At the r2SCAN+rVV10 level, trigonal AlTi3P4 in P-3m1, trigonal shows a density of 3.70 g/cm³, an energy above competing phases of 83 meV/atom, a cohesive energy of 5.18 eV/atom and a states at Fermi level of 0.35 per eV per atom.